Calculations on CaMoN3 (C2/m) with HSE06 hybrid DFT yield a calculated band gap of 1.75 eV.

With HSE06 hybrid DFT, we obtain for monoclinic Sr2TiIrO6 (C2/m, no. 12) a calculated band gap of 0.00 eV.

With HSE06 hybrid DFT, we obtain for triclinic C10H12N2O7 (P1, no. 1) a calculated band gap of 4.33 eV.

Calculations on rhombohedral ordered ScAs0.5P0.5 (R-3m, no. 166) with HSE06 hybrid DFT yield a calculated band gap of 0.00 eV.

With HSE06 hybrid DFT, we obtain for triclinic NaAc(SO4)2 (P-1, no. 2) a calculated band gap of 7.80 eV.

With HSE06 hybrid DFT, we obtain for tetragonal TlAgCu2F8 (I422, no. 97) a calculated band gap of 2.34 eV.

Calculations on rhombohedral copper indium sulfide (R3m, no. 160) with HSE06 hybrid DFT yield a calculated band gap of 0.00 eV. Experimentally, CuInS2 (I-42d) has a band gap of 1.57 eV.

Calculations on Ti2MoGa3 (Cmmm) with r2SCAN meta-GGA yield a calculated band gap of 0.00 eV.

Calculations on triclinic C12H38CuN16O12 (P-1, no. 2) with HSE06 hybrid DFT yield a calculated band gap of 3.39 eV.

With HSE06 hybrid DFT, we obtain for monoclinic Na3La2NdTe6 (C2/m, no. 12) (remark: 4f levels left out) a calculated band gap of 1.93 eV.

Calculations on orthorhombic CuTaTe3 (Pnma, no. 62) with r²SCAN+rVV10 yield a calculated band gap of 0.00 eV.

With HSE06 hybrid DFT, we obtain for orthorhombic Rb2PtTeS (Imm2, no. 44) a calculated band gap of 1.98 eV.